## P42/mnm ZnF2(110) on P63mc ZnO(10-10)
r2SCAN+rVV10 with HSE06 band edges results
valence band offset (ZnF2 relative to ZnO): -1.65 eV
conduction band offset (ZnF2 relative to ZnO): 1.99 eV

## F-43m BeTe(110) on Pnma SrHfO3(001)
r2SCAN+rVV10 with HSE06 band edges results
valence band offset (BeTe relative to SrHfO3): 3.30 eV
conduction band offset (BeTe relative to SrHfO3): -0.0603 eV